Calculated properties

| compound | space group | functional | result |
|---|---|---|---|
| As2 Ga2 Sr1 | R-3m, No. 166 | r²SCAN+rVV10 | n(Ga 4s) per atom summed over filled states 1.1; occupied Ga 4s band centre relative to EF -7.52 eV; n(Ga 4p) per atom summed over filled states 1.9; n(As 4s) per atom summed over filled states 1.5; occupied As 4s band centre relative to EF -11.67 eV; n(As 4p) per atom summed over filled states 4.0 |
| Cs2 O7 Pb1 V2 | R-3m, No. 166 | r2SCAN | n(V 3d) per atom summed over filled states 3.0; barycentre of the filled part of the V 3d band referenced to the valence band edge Ev -2.96 eV; n(O 2p) per atom summed over filled states 4.9; barycentre of the filled part of the O 2p band referenced to the valence band edge Ev -1.90 eV |
| Ba3La2UAs6 | C2/m | r²SCAN+rVV10 | n(U 5f) per atom summed over filled states 2.7; barycentre of the filled part of the U 5f band referenced to the valence band edge Ev -0.60 eV; n(As 4s) per atom summed over filled states 1.6; barycentre of the filled part of the As 4s band referenced to the valence band edge Ev -9.15 eV; n(As 4p) per atom summed over filled states 4.1; barycentre of the filled part of the As 4p band referenced to the valence band edge Ev -1.19 eV |
| Cd1 Mg1 S2 | C2/m, No. 12 | r2SCAN | n(Cd 4d) per atom summed over filled states 10; barycentre of the filled part of the Cd 4d band referenced to the valence band edge Ev -7.92 eV; n(S 3p) per atom summed over filled states 5.4; barycentre of the filled part of the S 3p band referenced to the valence band edge Ev -2.32 eV |
| Ca1 K2 Sb2 Yb1 | P-4m2, No. 115 | r²SCAN+rVV10 | n(K 3p) per atom summed over filled states 6.0; barycentre of the filled part of the K 3p band referenced to the valence band edge Ev -15.90 eV; n(Yb 5d) per atom summed over filled states 1.6; n(Yb 4f) per atom summed over filled states 13.9; barycentre of the filled part of the Yb 4f band referenced to the valence band edge Ev -0.04 eV; n(Sb 5s) per atom summed over filled states 1.6 |
| Pr2Fe2Si2C | C2/m | r2SCAN | n(Pr 5d) per atom summed over filled states 2.2; n(Fe 3d) per atom summed over filled states 6.8; occupied Fe 3d band centre relative to EF -2.44 eV; n(Si 3p) per atom summed over filled states 3.0; occupied Si 3p band centre relative to EF -2.78 eV; n(C 2p) per atom summed over filled states 3.2 |
| C1 Mn3 Nb3 | I41md, No. 109 | r2SCAN | n(Nb 4d) per atom summed over filled states 4.2; occupied Nb 4d band centre relative to EF -2.37 eV; n(Mn 3d) per atom summed over filled states 5.6; occupied Mn 3d band centre relative to EF -2.78 eV; n(C 2p) per atom summed over filled states 3.2; occupied C 2p band centre relative to EF -4.03 eV |
| Ba2CuZn3Ga4 | P-4m2 | r2SCAN | n(Ga 4s) per atom summed over filled states 1.5; occupied Ga 4s band centre relative to EF -5.95 eV; n(Ga 4p) per atom summed over filled states 2.9; occupied Ga 4p band centre relative to EF -2.24 eV |
| Bi1 Ca1 Cl6 Tl1 | P-31c, No. 163 | r²SCAN+rVV10 | n(Cl 3p) per atom summed over filled states 5.6; barycentre of the filled part of the Cl 3p band referenced to the valence band edge Ev -2.03 eV |
| Ga1 Ni5 Sc12 | Immm, No. 71 | r2SCAN | n(Sc 3d) per atom summed over filled states 1.9; occupied Sc 3d band centre relative to EF -1.50 eV; n(Ni 3d) per atom summed over filled states 8.9; occupied Ni 3d band centre relative to EF -2.32 eV; n(Ga 4s) per atom summed over filled states 1.3; occupied Ga 4s band centre relative to EF -6.32 eV |
| Ba1 Ge1 Sn1 | P3m1, No. 156 | r2SCAN | n(Ba 5p) per atom summed over filled states 5.9; barycentre of the filled part of the Ba 5p band referenced to the valence band edge Ev -14.34 eV; n(Sn 5s) per atom summed over filled states 1.5; barycentre of the filled part of the Sn 5s band referenced to the valence band edge Ev -7.63 eV; n(Sn 5p) per atom summed over filled states 3.0; barycentre of the filled part of the Sn 5p band referenced to the valence band edge Ev -2.92 eV |
| As3 Au4 Ba1 | P4/mmm, No. 123 | r2SCAN | n(Ba 5p) per atom summed over filled states 6.0; occupied Ba 5p band centre relative to EF -13.74 eV; n(Au 5d) per atom summed over filled states 9.7; occupied Au 5d band centre relative to EF -4.56 eV; n(As 4s) per atom summed over filled states 1.8; occupied As 4s band centre relative to EF -11.33 eV |
| As1 Bi1 F8 | P21/m, No. 11 | r²SCAN+rVV10 | n(As 4p) per atom summed over filled states 0.9; barycentre of the filled part of the As 4p band referenced to the valence band edge Ev -5.62 eV; n(F 2p) per atom summed over filled states 5.5; barycentre of the filled part of the F 2p band referenced to the valence band edge Ev -2.56 eV |
| Au1 Ca1 Pt1 Sb2 | P21/m, No. 11 | r2SCAN | n(Pt 5d) per atom summed over filled states 9.1; occupied Pt 5d band centre relative to EF -3.91 eV; n(Au 5d) per atom summed over filled states 9.7; occupied Au 5d band centre relative to EF -4.93 eV; n(Sb 5s) per atom summed over filled states 1.8; occupied Sb 5s band centre relative to EF -9.79 eV |
| Mg6 Si1 Sn2 | Immm, No. 71 | r2SCAN | n(Sn 5s) per atom summed over filled states 1.7; barycentre of the filled part of the Sn 5s band referenced to the valence band edge Ev -7.78 eV; n(Sn 5p) per atom summed over filled states 4.7; barycentre of the filled part of the Sn 5p band referenced to the valence band edge Ev -2.34 eV; n(Si 3p) per atom summed over filled states 4.6; barycentre of the filled part of the Si 3p band referenced to the valence band edge Ev -2.57 eV |
| Ag2 Au1 Ge1 Se4 | I-4, No. 82 | r²SCAN+rVV10 | n(Ge 4p) per atom summed over filled states 2.2; n(Se 4p) per atom summed over filled states 4.6; occupied Se 4p band centre relative to EF -3.20 eV |
| Co1 F6 Rb3 | P-1, No. 2 | r²SCAN+U | n(Rb 4p) per atom summed over filled states 6.0; barycentre of the filled part of the Rb 4p band referenced to the valence band edge Ev -7.78 eV; n(Co 3d) per atom summed over filled states 6.6; barycentre of the filled part of the Co 3d band referenced to the valence band edge Ev -4.14 eV; n(F 2p) per atom summed over filled states 5.8; barycentre of the filled part of the F 2p band referenced to the valence band edge Ev -1.76 eV |
| Bi1 Er5 Pt2 | I4/mcm, No. 140 | r2SCAN | n(Bi 6p) per atom summed over filled states 3.8; occupied Bi 6p band centre relative to EF -3.09 eV |
| C2H8BrN | C2/c, No. 15 | r²SCAN+rVV10 | n(C 2p) per atom summed over filled states 3.2; barycentre of the filled part of the C 2p band referenced to the valence band edge Ev -4.94 eV; n(H 1s) per atom summed over filled states 0.6; barycentre of the filled part of the H 1s band referenced to the valence band edge Ev -5.52 eV; n(N 2p) per atom summed over filled states 3.5; barycentre of the filled part of the N 2p band referenced to the valence band edge Ev -7.10 eV |
| Ca1 In2 Mg3 | C2/m, No. 12 | r2SCAN | n(In 5s) per atom summed over filled states 1.5; occupied In 5s band centre relative to EF -5.72 eV; n(In 5p) per atom summed over filled states 3.4; occupied In 5p band centre relative to EF -2.28 eV |
| Pt4 Sb4 Ti2 Zr1 | I-42m, No. 121 | r2SCAN | n(Zr 4d) per atom summed over filled states 3.0; barycentre of the filled part of the Zr 4d band referenced to the valence band edge Ev -2.45 eV; n(Ti 3d) per atom summed over filled states 2.8; barycentre of the filled part of the Ti 3d band referenced to the valence band edge Ev -1.88 eV; n(Pt 5d) per atom summed over filled states 8.9; barycentre of the filled part of the Pt 5d band referenced to the valence band edge Ev -3.83 eV |
| Co1 Fe1 Ga2 Ir2 Ti2 | P-4m2, No. 115 | r2SCAN | n(Ti 3d) per atom summed over filled states 2.9; occupied Ti 3d band centre relative to EF -2.89 eV; n(Fe 3d) per atom summed over filled states 7.0; occupied Fe 3d band centre relative to EF -1.74 eV; n(Co 3d) per atom summed over filled states 7.8; occupied Co 3d band centre relative to EF -2.31 eV |
| Ru3 Sn2 Ta2 | R3m, No. 160 | r2SCAN | n(Sn 5p) per atom summed over filled states 2.8; barycentre of the filled part of the Sn 5p band referenced to the valence band edge Ev -3.79 eV |
| As1 Ge2 Ru3 Sc3 | P-62m, No. 189 | r2SCAN | n(Ge 4p) per atom summed over filled states 3.2; occupied Ge 4p band centre relative to EF -2.93 eV; n(As 4s) per atom summed over filled states 1.5; occupied As 4s band centre relative to EF -12.83 eV; n(As 4p) per atom summed over filled states 3.4; occupied As 4p band centre relative to EF -5.26 eV |
| In3 La2 Zn1 | Cm, No. 8 | r2SCAN | n(In 5s) per atom summed over filled states 1.1; occupied In 5s band centre relative to EF -5.95 eV; n(In 5p) per atom summed over filled states 2.2; occupied In 5p band centre relative to EF -2.36 eV |
| Ba6 Bi1 P3 | P21/m, No. 11 | r²SCAN+rVV10 | n(Ba 5p) per atom summed over filled states 6.0; barycentre of the filled part of the Ba 5p band referenced to the valence band edge Ev -13.59 eV; n(Bi 6s) per atom summed over filled states 1.8; barycentre of the filled part of the Bi 6s band referenced to the valence band edge Ev -9.53 eV; n(Bi 6p) per atom summed over filled states 4.9; barycentre of the filled part of the Bi 6p band referenced to the valence band edge Ev -1.01 eV |
| La4 Pt3 Te1 | P63/mmc, No. 194 | r2SCAN | n(Te 5s) per atom summed over filled states 1.7; occupied Te 5s band centre relative to EF -11.58 eV; n(Te 5p) per atom summed over filled states 4.5; occupied Te 5p band centre relative to EF -3.20 eV |
| Au1 Ba1 Sb1 | P63/mmc, No. 194 | r²SCAN+rVV10 | n(Ba 5p) per atom summed over filled states 6.0; occupied Ba 5p band centre relative to EF -14.11 eV; n(Au 5d) per atom summed over filled states 9.8; occupied Au 5d band centre relative to EF -4.98 eV; n(Sb 5s) per atom summed over filled states 1.8; occupied Sb 5s band centre relative to EF -9.68 eV |
| C2H12Cl2N8O10Sr | P-1, No. 2 | r²SCAN+rVV10 | n(H 1s) per atom summed over filled states 0.5; barycentre of the filled part of the H 1s band referenced to the valence band edge Ev -6.91 eV; n(Cl 3p) per atom summed over filled states 1.4; barycentre of the filled part of the Cl 3p band referenced to the valence band edge Ev -7.98 eV |
| Cl6 Pb4 Se1 | Cm, No. 8 | r²SCAN+rVV10 | n(Pb 6s) per atom summed over filled states 2.0; barycentre of the filled part of the Pb 6s band referenced to the valence band edge Ev -6.68 eV; n(Pb 6p) per atom summed over filled states 1.3; n(Se 4p) per atom summed over filled states 4.6; barycentre of the filled part of the Se 4p band referenced to the valence band edge Ev -0.90 eV; n(Cl 3p) per atom summed over filled states 5.5 |
| Ag1 Ni1 Zn6 | P4/mmm, No. 123 | r2SCAN | n(Ni 3d) per atom summed over filled states 9.1; occupied Ni 3d band centre relative to EF -1.84 eV; n(Ag 4d) per atom summed over filled states 9.8; occupied Ag 4d band centre relative to EF -5.75 eV; n(Zn 3d) per atom summed over filled states 10; occupied Zn 3d band centre relative to EF -7.89 eV |
| Cu2GeSe4 | I-42m | r2SCAN | n(Cu 3d) per atom summed over filled states 9.6; occupied Cu 3d band centre relative to EF -2.52 eV; n(Ge 4s) per atom summed over filled states 1.3; occupied Ge 4s band centre relative to EF -9.59 eV; n(Ge 4p) per atom summed over filled states 2.3; n(Se 4p) per atom summed over filled states 4.5 |